First-principles data

tetragonal TaP (I4_1md, No. 109), freestanding [110]-oriented nanowire, 0.41 nm in diameter,, 4-atom Ta2P2 repeat unit by PBEsol on rescaled r2SCAN geometries => N(E_F) 0.549 states/(eV atom)
cubic CoSi2 (Fm-3m, No. 225), randomly distributed O interstitials, concentration of 5.8 per 100 host sites by LDA on PBEsol geometries (remark: not fully relaxed) => N(E_F) 0.27 states/(eV atom)